1. BiSF (Pnma), two-dimensional (2D) nanosheet, 1-layer-thick film: rVV10 average nearest-neighbor distance 2.486 Å, thickness between the outermost atoms 3.246 Å, cell parameter a 4.078 Å, b-axis lattice constant 6.642 Å
2. (001) VNiO₄ surface (C2/m), 6.0 Å thick layer: r2SCAN average nearest-neighbor distance 1.760 Å, film thickness (nucleus to nucleus) 4.483 Å, minimum distance between any two atoms 1.625 Å